DFT results

NpBa3N4 (space group Pmn21, #31) was studied in DFT-r2SCAN, where its E_form equals -1.0 eV per atom.
Within DFT-r2SCAN, GdNi5Si3 (space group Pnma) is found to have an E_form of -0.7 eV per atom.
RhMn4Nb (space group F-43m, #216) was studied in DFT-r2SCAN, where its E_form equals 0.0 eV per atom.
Within DFT-r2SCAN, PtIrFeV (space group Pmmm, #47) is found to have an E_form of -0.5 eV per atom.
VBiPbO5 (space group C2/m, #12) was studied in DFT-r2SCAN, where its E_form equals -1.9 eV per atom.
Within DFT-r2SCAN, Al3AgPt4Y2 (space group P-4m2, #115) is found to have an E_form of -1.0 eV per atom.
Within DFT-r2SCAN, Pt2Sr3 (space group R-3, #148) is found to have an E_form of -0.8 eV per atom.
Sn4CuPt3Y2 (space group P-4m2, #115) was studied in DFT-r2SCAN, where its E_form equals -0.7 eV per atom.
Cs3AgMn2Br9 (space group P-3m1) was studied in r2SCAN+U+rVV10, where its E_form equals -1.4 eV per atom.
Within r2SCAN+rVV10, CeHBrCl (space group P63mc) is found to have an E_form of -1.9 eV per atom.
InAg4Sc (space group F-43m, #216) was studied in DFT-r2SCAN, where its E_form equals -0.1 eV per atom.
Within DFT-r2SCAN, CuPt14Mn (space group P4/mmm, #123) is found to have an E_form of -0.2 eV per atom.
Within r2SCAN+U+rVV10, Fe2TlCsCl8 (space group C2/m, #12) is found to have an E_form of -1.3 eV per atom.
VRb3F6 (space group C2/m, #12) was studied in r2SCAN+U, where its E_form equals -3.1 eV per atom.
AmKRb2Cl6 (space group R-3m, #166) was studied in r2SCAN+rVV10, where its E_form equals -2.3 eV per atom.
Within r2SCAN+U+rVV10, TiCl3 (space group C2/m, #12) is found to have an E_form of -1.9 eV per atom. In the lab, TiCl3 (phase not stated) shows a formation enthalpy of -172.3 kcal/mol (298 K, reduction equilibria).
BiBa2Cl (space group R-3m, #166) was studied in r2SCAN+rVV10, where its E_form equals -1.8 eV per atom.
Pd8Sc3Ca (space group R3m, #160) was studied in DFT-r2SCAN, where its E_form equals -0.7 eV per atom.
Within DFT-r2SCAN, CoSF (space group P2/m, #10) is found to have an E_form of -1.2 eV per atom.
Rb2LiAsS4 (space group Fddd) was studied in r2SCAN+rVV10, where its E_form equals -1.0 eV per atom.
Within r2SCAN+rVV10, URb2Se3 (space group C2/m, #12) is found to have an E_form of -1.6 eV per atom.
Zn3Rh4Ni (space group Pmmm, #47) was studied in DFT-r2SCAN, where its E_form equals -0.3 eV per atom.
Within DFT-r2SCAN, In2Mg3Sc3 (space group Pm, #6) is found to have an E_form of -0.3 eV per atom.
CuNiCo2 (space group R3m, #160) was studied in DFT-r2SCAN, where its E_form equals 0.1 eV per atom.
Within DFT-r2SCAN, ZnMgCa (space group Cmcm, #63) is found to have an E_form of -0.2 eV per atom.
Within DFT-r2SCAN, Pd4ZrAs2 (space group P42/mnm, #136) is found to have an E_form of -0.6 eV per atom.
Pu3YRb4O12 (space group I4/mmm, #139) was studied in DFT-r2SCAN, where its E_form equals -2.7 eV per atom.
Within DFT-r2SCAN, Sr8Ga3 (space group P-1) is found to have an E_form of -0.2 eV per atom.
Within r2SCAN+U, VCsOF3 (space group Pbam, #55) is found to have an E_form of -3.0 eV per atom.
ordered LiBr0.8Cl0.2 (space group P3m1, #156) was studied in DFT-r2SCAN, where its E_form equals -1.8 eV per atom.
Nd5As4O12Cl3 (space group P2/c, #13) was studied in DFT-r2SCAN, where its E_form equals -2.7 eV per atom.
NpO5S (space group C2/c, #15) was studied in DFT-r2SCAN, where its E_form equals -2.4 eV per atom.